We ran r²SCAN with HSE06 band edges on O on F's site in RbNa2TmF6 (R3) (site 9b at 0.01 0.34 0.13) and found that its number of unpaired electrons in the +2 charge state is 1, its number of unpaired electrons in the +1 charge state is 0.00, its number of unpaired electrons in the 0 charge state is 1 and its number of unpaired electrons in the -1 charge state is 0.00.
When the TiS3 (001) surface (P2_1/m, #11) (outermost layer 2 S, subsurface Ti) is calculated with r²SCAN+rVV10, the cleavage energy is 22.6 meV/Å^2 and the half the trace of the surface stress tensor (tensile positive) is 0.0 N/m.